Simulation summary

We ran r2SCAN with semicore states on an O atom (bonded to 1 In, 1 Ga and 1 Zn at 1.84 to 2.19 Å) in amorphous InGaZnO4 (cooled at 3 K/ps) (defect-free, quenched sample 1) (remark: such values missed their lab check; a learned potential made the glass) and found that its ¹⁷O C_Q is -2.48 MHz.